Calculated properties

Task: estimate the LDA on r2SCAN+rVV10 geometries result for a free-standing (011) slab of polar orthorhombic (Pca21) HfO2 with 8 cation layers (polar along c, each face carrying 4 H2O per 37 Å² cell, with 1 H⁺ fewer on the positive face and 1 more on the negative face) (remark: not checked against measurements; the bare film is only metastable).
Answer: energy change from the bare film (per cell, taking up H2O, negative if favorable) -13.867 eV

Task: estimate the r²SCAN result for a Ga dangling bond (backed by three N) with added O near the interface of Al2SiO5 on GaN(0001) (0.8 Å into the GaN from interface 1, the Ga face, (0001), of GaN against Al2SiO5) (remark: one site in one model; shallow levels aren't counted; a lower structure may be missing; the passivant also bonds to other atoms; includes a wider rearrangement of the stack).
Answer: stable charge with the Fermi level at the VBM of GaN 1 e and stable charge with the Fermi level at the CBM of GaN -1 e

Q: What does HSE06 give for extra O atom at an interstitial site near the amorphous HfO2/amorphous Al2O3 interface (amorphous Al2O3 layer, 0.9 Å away from interface 2, bonded to 2 oxygen when the charge is +2, and to 2 aluminum and 2 hafnium when it is -2) (remark: one site in one model; a metastable level; includes a wider rearrangement of the stack; the defect moves or rebonds away from this site; not converged with the cell's size; this method missed its lab check; includes rebonding)?
A: The vertical level above valence band of amorphous HfO2 (charge -1 to -2) is 3.23 eV, the relaxation energy after the vertical transition (charge -1 to -2) is 1.84 eV and the mass-weighted displacement ΔQ between the charge states (-1/-2) is 4.5 amu^½ Å.

Task: estimate the HSE06 result for interstitial O near the interface of amorphous HfO2 on amorphous InGaZnO4 (5.5 Å into the amorphous HfO2 from interface 2, bonded to 2 Hf + 1 O at charge +2, bonded to 3 Hf at charge -2) (remark: one site in one model; a metastable level; not converged with the cell's size; its depth differs with its charge; this method missed its lab check).
Answer: transition level above valence band of amorphous InGaZnO4 (-1/-2) 1.88 eV, transition level below conduction band of amorphous InGaZnO4 (-1/-2) 0.74 eV, transition level above valence band of amorphous HfO2 (-1/-2) 1.50 eV and transition level below conduction band of amorphous HfO2 (-1/-2) 4.06 eV

Q: What does r2SCAN ΔSCF on HSE06 geometries give for an In atom (bonded to 4 O at 2.02 to 2.14 Å and 1 F at 2.10 Å; bonded to the added F; 2.7 Å into the amorphous InGaZn4O7 from the interface) at an O vacancy with added F (charge +1; 1.0 Å into the amorphous InGaZn4O7 from the interface) in a stack of amorphous Al2O3 on an amorphous InGaZn4O7 substrate (remark: atoms' shifts narrowly missed their lab check; one small model of the interface; includes a wider rearrangement of the stack)?
A: The core-level In 3d binding-energy shift (relative to the same atom without the defect) is 0.37 eV.

Task: estimate the r2SCAN+rVV10 result for the band of the bend of CH bonded to two C and W (the 6th highest in wavenumber of 7 such; one mode per cell) at the reacting site after the step aniline → NHPh* + H* (aniline dissociates at a bond to H) on bare tungsten (110) substrate (cell area 1.1 nm²) (remark: not checked against measurements; the product may have lower forms).
Answer: infrared intensity (per cell, field normal to the surface) 4.1 km/mol

Q: What does HSE06 ΔSCF on r2SCAN geometries give for an O atom (of a hydroxyl; neighbours In at 2.10 Å (which has 5 O), Zn at 2.24 Å (4 O), In at 2.28 Å (6 O); H at 0.975 Å; 0.97 Å from the defect) at interstitial H (charge -1; as a hydroxyl; nearest metals Ga at 2.5 Å, In at 2.6 Å, In at 2.7 Å, Zn at 2.8 Å and In at 2.8 Å) in amorphous oxide with a metal composition of In:Ga:Zn = 3:1:1 (remark: a learned potential made the glass; it may ionize in a larger cell; metals trap two of the electrons, and in HSE06 such forms are almost never as stable as charge +1; without the cell's charged background, about 0.2 eV higher per unit of positive charge)?
A: The core-level O 1s binding-energy shift (relative to its element's mean in the defect-free film) is 0.91 eV.

Task: estimate the TASK on r2SCAN+rVV10 geometries result for hafnium-doped 2H-MoTe2 (P63/mmc) at a doping level of 5.4×10²⁰ atoms/cm³ (4.17% Mo-site substitution) (bulk layered crystal, periodic neutral dopants, undoped r2SCAN+rVV10 lattice, site symmetry mm2, no SOC) (remark: not checked against measurements).
Answer: calculated band gap of the undoped host 1.085 eV

Q: What does PBE0-D3(BJ)//ωB97X-D3(BJ) give for the reactant complex of the gas-phase ligand exchange Ti(N(CH3)2)2Cl2 + Zn(C2H5)2 → Ti(N(CH3)2)2(C2H5)Cl + Zn(C2H5)Cl (singlet) (remark: not checked against measurements)?
A: The enthalpy at 298 K relative to the separated reactants is -28.9 kJ/mol.

Task: estimate the binary-encounter-Bethe (BEB) theory on G0W0 levels//ωB97X-D3(BJ) result for gaseous SbO2Cl (name: chlorodioxoantimony) (remark: not checked against measurements).
Answer: electron energy at the peak of the ionization cross section 79 eV

Task: estimate the HSE06 result for the (Ti_Si–Vac_N) defect complex in beta-Si3N4 [P6_3/m] (ground-state configuration in each charge state) (remark: not checked against measurements).
Answer: lowest principal value of the elastic dipole (positive if it expands the crystal) (charge +1, Fermi level at the valence band top) -4.8 eV, middle principal value of the elastic dipole (positive if it expands the crystal) (charge +1, Fermi level at the valence band top) 2.6 eV and highest principal value of the elastic dipole (positive if it expands the crystal) (charge +1, Fermi level at the valence band top) 5.0 eV

Task: estimate the r²SCAN result for Fe at the coincidence interface of Ru(0001) with β-Si3N4(0001) (substituting for Ru 1.1 Å from the interface plane, one solute atom per 1.58 nm², matched at 25:3 surface cells, rotated by 30°, Si3N4 strained by 2.6% and 2.6%) (remark: not checked against measurements; an idealized interface, with no sites tried inside the Si3N4).
Answer: segregation energy from a substitutional site in bulk Ru (negative if bound) -0.35 eV